Ru(Me-amd)2(CO)2 adsorbed on Ru(10-15) precovered with 17.7 Si per nm², 1.69 nm² cell, Me-amd: N,N'-dimethylacetamidinate by rev-vdW-DF2 (remark: this method missed its lab check on clean surfaces; an adsorbed state may be short-lived; the layer is metastable; the clean surface was searched harder than the layer; it binds differently on the clean surface) => change in adsorption energy from the clean surface (positive if weaker) 3.27 eV